Simulation summary

Crystal & Symmetry & Case & Functional & Remark & Result \\
\hline
3C-SiC & F-43m & substitutional platinum on the carbon site, charge state +1, 1 unpaired electron, free-carrier scattering neglected & r2SCAN + T-matrix and Boltzmann transport & this method missed its lab check on dopants that give free carriers; the defect's scattering is probably a little low; leaves out scattering by the defect's spin or reorientation & defect density threshold for 10% suppression of κ_ph at T = 300 K 2.1e+18 cm^-3; defect density threshold for 50% suppression of κ_ph at T = 300 K 3.4e+19 cm^-3 \\
Ni–Ge pair (neutral atoms, isolated) & - & lowest electronic state found, classical scattering, repulsive part of the potential, vs. center-of-mass energy & scalar-relativistic ωB97M-V & not checked against measurements & elastic momentum-transfer cross section Q_m at 100 eV 3.56 Å²; elastic momentum-transfer cross section Q_m at 300 eV 2.27 Å²; elastic momentum-transfer cross section Q_m at 1000 eV 1.22 Å²; elastic momentum-transfer cross section Q_m at 3000 eV 0.616 Å² \\
solid Ni(C6H14NO)2 (C6H14NO has SMILES CN(C)C(C)(C)C[O-]) & - & molecular crystal of Pbca symmetry, primitive cell containing 4 formula units & rev-vdW-DF2 & - & Ni-O bond length (avg.) 1.856 Å; Ni-N bond length (avg.) 1.949 Å; closest approach of oxygen and hydrogen atoms in different molecules 2.32 Å; nearest H–H distance between neighbouring molecules 2.06 Å; closest approach of carbon and hydrogen atoms in different molecules 2.63 Å; closest approach of nickel and carbon atoms in different molecules 4.27 Å \\
the gas-phase dissociative electron attachment e⁻ + Pb(OH)4 → Pb(OH)3⁻ + OH & - & - & PBE0-D3(BJ)//ωB97X-D3(BJ) & not checked against measurements & thermochemical reaction threshold ΔE(0 K) -1.18 eV \\
gaseous AsF4⁺ & - & singlet, cation of: arsenic tetrafluoride & ωB97X-D3(BJ) & - & zero-point energy 0.305 eV; lowest harmonic vibrational frequency 231 cm⁻¹; ω_max (harmonic) 913 cm⁻¹ \\
decomposition of chemisorbed or physisorbed Al(CH3)3F to surface-bound Al(CH3)3 and F on Al/Ir-terminated IrAl(110) & - & - & harmonic transition-state theory on r2SCAN+rVV10//rev-vdW-DF2 & the same calculation in rev-vdW-DF2 missed its lab check on barriers & log10 of the forward rate constant in s⁻¹ at 200 °C -5.5; log10 of the forward rate constant in s⁻¹ at 300 °C -2.2; log10 of the forward rate constant in s⁻¹ at 400 °C 0.1 \\
otherwise clean adatom-reconstructed Si(111)-2×2 surface & - & reaction Cl* + H* → HCl(g) (recombinative desorption) at an adatom and the nearest rest atom (Si-Cl and Si-H), 1.54 nm² supercell & rev-vdW-DF2//r2SCAN+rVV10 & r2SCAN+rVV10 missed its lab check on barriers; no saddle was found & activation barrier 2.42 eV \\
VAl3 & I4/mmm & Al randomly substituted for V, 6.2 point defects per 100 sites of the D0₂₂ lattice, corresponding to 25% of the vanadium sites & PBEsol & - & atomic RMSD from ideal lattice sites 0.08 Å; largest principal strain against the perfect crystal at equal volume (in any cell, uncertain by up to 2 points) 2.1 % \\